Simulation summary

## tantalum cluster (n = 5) on a bare GaN(10-10) substrate, lowest heaped or upright form
r2SCAN+rVV10 results
shortest Ta-Ta distance in the cluster: 2.45 Å
closest contact with a surface N atom: 1.89 Å
cluster net charge from Bader analysis: 2.97 e
Σm_Hirshfeld over the cluster atoms (spin only): 0.9 Bohr magnetons
binding energy of the cluster to the surface, relative to the free cluster in the same frozen geometry (positive if bound): 15.46 eV

## Ta_4 on 2D hexagonal BN (monolayer), lowest heaped or upright form
r2SCAN+rVV10 results
shortest Ta-Ta distance in the cluster: 2.53 Å
closest contact with a surface N atom: 2.30 Å
cluster net charge from Bader analysis: 1.03 e
Σm_Hirshfeld over the cluster atoms (spin only): 0.1 Bohr magnetons
binding energy of the cluster to the surface, relative to the free cluster in the same frozen geometry (positive if bound): 2.17 eV

## a 5-atom Ta cluster on hydroxylated α-Al2O3(0001), with 15.3 bridging OH per nm², lowest flat-lying form
r2SCAN+rVV10 results
remark: the flat form isn't level
shortest Ta-Ta distance in the cluster: 2.37 Å
closest contact with a surface O atom: 2.21 Å
cluster net charge from Bader analysis: 0.33 e
Σm_Hirshfeld over the cluster atoms (spin only): 0.9 Bohr magnetons
binding energy of the cluster to the surface, relative to the free cluster in the same frozen geometry (positive if bound): 3.33 eV

## tantalum cluster (n = 2) on a bare GaAs(110) substrate, lowest form found, including any reaction with the surface
r2SCAN+rVV10 results
remark: may include a change of the surface itself; it reacts with the surface, and a lower structure may well be missing
shortest Ta-Ta distance in the cluster: 2.92 Å
closest contact with a surface As atom: 2.50 Å
cluster net charge from Bader analysis: 2.43 e
Σm_Hirshfeld over the cluster atoms (spin only): 0.0 Bohr magnetons
binding energy of the cluster to the surface, relative to the free cluster in the same frozen geometry (positive if bound): 10.25 eV